{"formula": "SrIn2S4", "sg": "Pnma", "xc": "r2SCAN+rVV10", "minimum swap energy ΔE_swap over pairs of unlike atoms [eV]": 2.30}
{"formula": "Fe3Si2Tm(21-31)", "sg": "P6/mmm", "xc": "r2SCAN meta-GGA", "vacuum work function [eV]": 3.9}
{"formula": "BiS3Sb(301)", "sg": "Pnma", "xc": "r2SCAN+rVV10", "surface energy [J/m²]": 0.3}
{"formula": "Ni2SbSe2(0001)", "sg": "P63/mmc", "xc": "RPBE", "RPBE adsorption energy of COOH [eV]": 0.45, "RPBE adsorption energy of HCOO [eV]": 0.93, "DFT-RPBE adsorption energy of COOH relative to that of HCOO [eV]": -0.479}